First-principles data

formula, symmetry, system, method, result
Cs2GeRnF6, I4/mmm, -, DFT-HSE06, calculated Eg^dir 7.04 eV
thallium cobalt trichloride, "Pnma, No. 62", transition: Néel, r2SCAN+U+rVV10 fit to orders, Néel temperature in the mean-field approximation from a fit to the energies of magnetic configurations 299 K; Curie-Weiss temperature from energy mapping -357 K; magnon bandwidth W from a fit to the energies of magnetic configurations 52 meV; spin-wave speed c from a spin model fitted to the energies of magnetic orderings 22.2 km s⁻¹
iron gallium fluoride (Fe2GaF3), "C2, No. 5", -, r2SCAN+U, calculated band gap Eg 1.25 eV
hafnium zirconium carbide (HfZrC2), "P4/mmm, No. 123", -, DFT-r2SCAN, formation energy from the elements -1.04 eV atom⁻¹
potassium trichloronickelate(II), "P63/mmc, No. 194", -, r2SCAN+U+rVV10, density ρ 2.92 g/cm³; energy relative to competing phases -12 meV per atom
Co2Ge3S3, "R-3, No. 148", -, DFT-r2SCAN, volume 16.2 Å^3/atom
CsPbBiBr6, P312, -, DD-r2SCANH with spin-orbit coupling, lowest direct band-to-band transition energy minus band gap in DD-r2SCANH 0.10 eV
Fe2GaGe, I4/mmm, -, DFT-r2SCAN, density ρ 7.79 g/cm³; energy relative to competing phases 221 meV per atom; energy of cohesion 3.88 eV atom⁻¹; density of states at the Fermi energy 0.63 per eV per atom